Computed values

C* on Ru(10-15) with 8.9 pre-adsorbed CO* per nm² (lateral cell area: 1.35 nm²) was studied in optB88-vdW//rev-vdW-DF2 (remark: the same calculation in rev-vdW-DF2 missed its lab check on clean surfaces; the search may have missed a lower arrangement of the layer), where its E_f (vs. CH4(g), H2(g)) equals 1.21 eV and its adsorption energy difference from the bare surface (positive if weaker) equals 0.06 eV.
Within rev-vdW-DF2//r²SCAN+rVV10, the reaction Ru(EtCp)2 → C14H17Ru* + H* (by C-H scission; Ru(EtCp)2 = bis(ethylcyclopentadienyl)ruthenium) at a full inhibitor layer of (dimethylamino)trimethylsilane (bound by SiMe3(NMe2) → SiC5H14N* + ½ H2; 2.0 per nm²), less one molecule per cell, on clean Mo(110) (slab cell with a surface area of 1.54 nm²) (remark: not checked against measurements) is found to have a reaction energy with the products still adsorbed, referenced to the separated reactants of -2.43 eV.